Simulation summary

crystal & case & theory & remark & d_min(H_molecule–Ru_surface) [Å] & adsorption-induced strain of the molecule's most stretched H–H bond [%] & Q_Bader(adsorbate) [e] \\
\hline
clean Ru(0001) & H2 adsorbed on a full inhibitor layer of benzaldehyde (bound by benzaldehyde → C7H5O* + ½ H2; 2.5 per nm²), 1.57 nm² cell & r2SCAN+rVV10 & includes a rearrangement of the surface & 1.75 & 15 & 0.00 \\